| Crystal | Space group | Theory | Computed band gap [eV] |
|---|---|---|---|
| Fe2AlO4 | I-4m2 | HSE06 | 0.54 |